First-principles data

| Compound | Space group | System | Functional | Remark | Result |
|---|---|---|---|---|---|
| a-Si:H with C_H = 10 at.% (simulation cell: H$_{12}$Si$_{108}$) | - | reaction Si-H + HBr → Si-Br + H2 of one molecule with one Si-H bond, bond length 1.5 Å (site chosen for a low product energy), attacked Si bonded to 1 H and 3 Si, leaving H bonded to 1 Si | r²SCAN+rVV10 | barely checked against measurements; a learned potential made the glass; probably about 0.2 eV too low, to judge by coupled cluster on molecules | barrier to reaction from the molecule's energetically most favourable state beside the bond 0.67 eV |
| hydroxylated monoclinic ZrO$_{2}$($\bar{1}$11) surface (4.5 bridging OH/nm²) | - | surface Zr atom (bonded to 8 O; 1.9 Å below the adsorbate-free surface's top heavy atom) beside intact adsorbed BF3, surface coverage 0.75 nm⁻² | r²SCAN+rVV10 | a bond of the surface opens | distance from Zr to its nearest bonded O neighbour 2.07 angstrom; length of the longest zirconium–oxygen bond 2.34 angstrom |
| isolated gold adatom on the (111) surface of rhodium subjected to 1.5% tensile biaxial strain | - | - | transition-state theory on RPBE with PBEsol's prefactor | not checked against measurements; only a scale, as the barrier is under 3 kT | jump rate per path along the easiest diffusion direction at 250 °C 9.8e+10 s⁻¹; jump rate per path along the easiest diffusion direction at 400 °C 1.7e+11 s⁻¹ |
| Al(CH3CH(CH2)CH3)3 adsorbed on Al-terminated θ-CuAl2(001) precovered with 1.1 iPr-amd per nm² | - | 1.83 nm² cell, iPr-amd: N,N'-diisopropylacetamidinate | rev-vdW-DF2 | an adsorbed state may be short-lived | longest intra-adsorbate Al-C bond length 2.01 angstrom; longest C-C bond length in the adsorbate 1.55 angstrom |
| the aqueous cleavage of the Al-Sb bond of AlCl2(H2O)-SbH2 (a cluster model of AlSb) by acid hydrolysis with H3O⁺ | - | 3 further explicit waters, etchant at 1 mol/L, hydrolysis | r²SCAN-D4/SMD//B3LYP-D4 | this method missed its lab check; the metal has fewer neighbors than in many solids, so may react far more easily than its film; the metal may hold too few waters; ωB97M-V's barriers on metals are below measured ones | activation free energy at 25 °C (largest rise from the reactants or any earlier minimum) 35.2 kJ/mol; common logarithm of the transition-state theory (TST) rate per bond per second in 1 molar etchant at 25 °C 6.6 |
| Ta$_{2}$N | P$\bar{3}$1m | vacancy-mediated migration of magnesium, substitutional on the Ta site, paired with V_Ta | DFT (r2SCAN) | - | magnesium Bader net charge in the minimum-energy state 1.61 e; magnetic moment of Mg in the lowest-energy state 0 Bohr magnetons; defect relaxation volume in the ground state -4.4 Å3; minimum Mg-N distance in the ground state 2.17 angstrom |
| W | Im-3m | step along [0-11] (that of faces tilted towards (100)) on the (211) surface, unreconstructed, one layer high, from the vicinal (411) surface with terraces 4.6 Å wide, for the W atom with 13 neighbours within 3.28 Å | DFT-PBEsol | - | z − z$_{bulk}$ (z along the outward normal of the vicinal surface) 0.04 angstrom; mean bond-length relaxation (d − d$_{bulk}$)/d$_{bulk}$ -0.4 %; centre of the occupied d band (ε$_{d}$ − E$_{F}$) -3.01 eV |
| (2×1)-reconstructed Si(001) slab with the remaining surface sites capped by Cl atoms | - | reaction F* + H* → HF(g) (recombinative desorption) at the two atoms of one dimer (Ge-F and Ge-H), simulation cell of area 2.36 nm² | rev-vdW-DF2//r²SCAN+rVV10 | not checked against measurements | ΔE$_{rxn}$ (to separated products) 1.46 eV; energy change to the adsorbed products, before desorption 1.16 eV; volatile by-product desorption energy 0.30 eV |
| low-cristobalite SiO$_{2}$(101) carrying 4.9 single silanol (≡Si–OH) sites per nm² | - | etch step (*CH2)SiF(CH3)2 + HF(g) → *CH3 + SiF2(CH3)2(g) (HF breaking the last Si-C back bond), in-plane cell area of 1.63 nm² | RPBE//r²SCAN+rVV10 | r2SCAN+rVV10 missed its lab check on barriers | ΔE‡ relative to the adsorbed reactants 1.58 eV; ΔE$_{TS}$ vs. isolated reactants 1.50 eV; backward activation energy E$_{a}$,b (adsorbed products as reference) 2.84 eV |
| HfZrO4 | Pc | Sc on Hf's site next to Ta on Hf's site, polar orthorhombic phase, Hf and Zr in alternate (001) planes, charge 0 | DFT (r2SCAN) | such values missed their lab check | initial-state O 1s core-level binding energy shift relative to the pristine crystal for an atom 1.2 Å from the defect center -0.04 eV; initial-state O 1s core-level binding energy shift relative to the pristine crystal for an atom 1.3 Å from the defect center 0.23 eV; initial-state O 1s core-level binding energy shift relative to the pristine crystal for an atom 2.3 Å from the defect center 0.26 eV; initial-state O 1s core-level binding energy shift relative to the pristine crystal for an atom 2.7 Å from the defect center -0.23 eV; O 1s E$_{B}$(defective) − E$_{B}$(pristine), initial state only, single atom, 3rd highest value of 3 kinds of site at 2.9 Å from the defect centre -0.22 eV; oxygen 1s initial-state chemical shift in binding energy, referenced to the perfect lattice, for the atom with the 2nd highest value among 3 distinct kinds lying 2.9 Å from the centre of the defect -0.16 eV |
| GaN | - | Mo$_\text{Ga}$, charge +2, spin 1/2, about Cs symmetry, nucleus: N with 1 Mo at 1.93 Å and 3 Ga at 2.03 Å, 1.93 Å from the atom with the most spin | hybrid DFT (HSE06) | - | a$_{iso}$(¹⁴N) -2.37 MHz; ¹⁴N anisotropic hyperfine constant b (A∥ = a + 2b) 2.74 MHz; e²Qq/h (¹⁴N) 0.71 MHz; electric field gradient asymmetry parameter 0.05; spin-up minus spin-down electron count in the atom's Voronoi cell 0.043 electrons; site-projected net spin of s character (PAW sphere) -0.001 electrons |
| amorphous GeO$_{2}$ network | - | one triplet O2 molecule, at one cell's bottleneck, in a ring of 8 Ge and 8 O atoms, centred 1.44 Å from the nearest atom of the undisturbed glass, closest contact O to O 2.57 Å | transition-state theory on r²SCAN+rVV10 | not checked against measurements; a learned potential made the glass; bonds of the glass change; the search can miss sites where the gas takes an electron or reacts; the barrier is only a lower bound for its path; uncertain by an order of magnitude or more; a real film may be far more permeable | cell-specific log10 permeability (mol/(m s Pa), dilute gas, T = 25 °C) -33.1; cell-specific log10 permeability (mol/(m s Pa), dilute gas, T = 200 °C) -26.5; cell-specific log10 permeability (mol/(m s Pa), dilute gas, T = 400 °C) -23.0 |